NaLiHgSe2 (C2/m) / r2SCAN+rVV10 / shortest Li–Se bond length 2.50 Å / shortest Hg–Se bond length 2.54 Å / shortest Na–Se bond length 2.85 Å
Zr2Ti2In3 (Cmmm) / r2SCAN meta-GGA / density of states at the Fermi level 0.50 per eV per atom
RhPt6Au (P4/mmm) / r2SCAN meta-GGA / average Rh Bader charge 0.36 e / average Pt Bader charge -0.07 e / average Au Bader charge 0.03 e
La8P3Te4S (R-3m) / r2SCAN+rVV10 / imaginary part of the dielectric constant due to interband transitions at 3 eV 5.4 / imaginary part of the dielectric constant due to interband transitions at 5 eV 8.3
C18H10O3S3 (P-1) / HSE06 hybrid DFT / calculated lowest direct bandgap 1.94 eV / calculated band gap in the presence of spin-orbit coupling 1.85 eV
C26H28O4 (P-1) / r2SCAN+rVV10 / calculated energy gap 2.72 eV
Sc2SnN (R-3m) / r2SCAN meta-GGA / Sc 3d electron count per atom (filled states) 1.7 / EF-referenced center of mass of the occupied Sc 3d partial DOS -2.68 eV / Sn 5s electron count per atom (filled states) 1.5 / EF-referenced center of mass of the occupied Sn 5s partial DOS -7.54 eV / Sn 5p electron count per atom (filled states) 2.9 / EF-referenced center of mass of the occupied Sn 5p partial DOS -2.96 eV
NiAgSn6 (R-3) / r2SCAN meta-GGA / ρλ product along the least favorable axis 16.2 ×10⁻¹⁶ Ω m²
La2In8Sn (P4/mmm) / r2SCAN meta-GGA / unscreened free-carrier plasma energy ħω_p 4.40 eV / smallest principal value of unscreened ħω_p 4.33 eV / lowest plasmon energy ħω_pl 11.77 eV / localized surface plasmon resonance quality factor −ε1/ε2 at 633 nm 0.75 / solar absorptance of an opaque sample 27 % / fraction of daylight transmitted by a 10-nm-thick film 19 %
HoO(NO3) (Pcca) / HSE06 hybrid DFT (remark: 4f levels left out) / calculated lowest direct bandgap 4.54 eV
YAu3 (Fm-3m) / r2SCAN meta-GGA / plasma energy 6.56 eV / rms electron group velocity at EF 8.44 ×10⁵ m/s / product of resistivity and mean free path 10.8 ×10⁻¹⁶ Ω m²
SrPdSi (P2_13) / r2SCAN meta-GGA / average Sr Bader charge 1.38 e / average Pd Bader charge -1.38 e / average Si Bader charge 0.00 e
Nb5SnB2 (I4/mcm) / r2SCAN meta-GGA / reflectance (λ = 450 nm) 47 % / reflectance (λ = 550 nm) 50 % / reflectance (λ = 633 nm) 54 % / reflectance (λ = 650 nm) 54 %
C18H10Cl8CuF4N2S2 (P-1) / r2SCAN+rVV10 / effective mass of holes in a direction inclined at 9° to [1−10] 7.8 m_e / effective mass of holes in a direction inclined at 15° to [110] 10 m_e / effective mass of holes at 12° to the c-axis 39 m_e
KSbS2 (C2/c) / r2SCAN+rVV10 / hydrostatic pressure coefficient of the energy gap -99.6 meV/GPa / calculated dE_g/d ln V 1.87 eV / calculated change in the smallest direct energy gap per unit volumetric strain 2.30 eV / bulk modulus (K) 18.8 GPa
LiCuZrS3 (P2_1/m) / r2SCAN meta-GGA / density of states effective mass for electrons 0.66 m_e / conduction band effective density of states Nc at 300 K 1.3e+19 cm⁻³ / CB1–CB2 separation 0.51 eV / effective mass of holes 0.86 m_e / mh* (DOS) 1.3 m_e / 300 K effective density of valence-band states NV 3.7e+19 cm⁻³